Computed values

LiZrPdTl in F-43m | r2SCAN | distance to the next valence band: 0.00 eV
Y5P4Te in Immm | r2SCAN | states at Fermi level with spin-orbit coupling: 0.19 per eV per atom
HfCo4Al in #216 | r2SCAN | interband ε2 (0.5 eV): 96 | interband ε2 (0.75 eV): 61 | interband ε2 (1 eV): 60 | interband ε2 (1.25 eV): 40 | interband ε2 (1.5 eV): 24 | interband ε2 (2 eV): 20
CsBaNbS4 in P21/m | r2SCAN+rVV10 | bulk modulus: 12 GPa
NaPuO(AsO4) in #15 | r2SCAN+U | other spins edge below the valence band top: 1.36 eV | other spins edge above the conduction band bottom: 1.45 eV
MgNbNi2 in #123 | r2SCAN | plasma frequency: 5.14 eV | rms Fermi velocity: 4.83 ×10⁵ m/s | resistivity times mean free path: 9.46 ×10⁻¹⁶ Ω m² | lowest plasma frequency: 4.20 eV | highest plasma frequency: 5.55 eV | resistivity times mean free path along best axis: 7.80 ×10⁻¹⁶ Ω m²
rubidium gadolinium bis(molybdate) in #164 | r2SCAN | energy of formation: -2.6 eV per atom
Na3Ca2AmO6 in #12 | r2SCAN | magnetisation: 0.29 T